With HSE06 hybrid DFT, we obtain for triclinic MgGaAlS₃Te (space group P1) a volume of 25 Å³ per atom.

With r2SCAN meta-GGA, we obtain for monoclinic MgCdZn₂SeS₃ (space group Cm) a hole mass (harmonic mean over directions) of 0.477 m_e, a highest zone-centre vibration of the computed cell of 361.3 cm⁻¹ and an energy of mixing from MgCdZn2Se4 and MgCdZn2S4 in the I-42m structure of 4.330 meV/atom.

With r2SCAN meta-GGA, we obtain for Al2BAs3 (space group P3m1) (-0.5% uniaxial strain along [0001]) a mean transverse strain of 0.108 %.

With r²SCAN+D3(BJ), we obtain for orthorhombic SrIn₂O₄ (space group Pnma) a mean electronic relative permittivity of 4.184 and a long-wavelength refractive index (mean over directions) of 2.045.